Computed values

| crystal | case | functional | remark | log10 of the defect's diffusivity in cm²/s (at 100 °C, Fermi level at the conduction band minimum, with trapping at charge 0) | log10 of the defect's diffusivity in cm²/s (at 200 °C, Fermi level at the conduction band minimum, with trapping at charge 0) | log10 of the defect's diffusivity in cm²/s (at 300 °C, Fermi level at the conduction band minimum, with trapping at charge 0) | log10 of the defect's diffusivity in cm²/s (at 400 °C, Fermi level at the conduction band minimum, with trapping at charge 0) |
|---|---|---|---|---|---|---|---|
| amorphous InGaZnO4 with an O vacancy, quenched at a rate of 3 K/ps | independent structural model 2 with 168 atoms | HISS + transition-state theory with r2SCAN prefactors | a learned potential made the glass; not checked against measurements; corrected for the glass's own relaxation | -24.4 | -19.0 | -15.5 | -13.1 |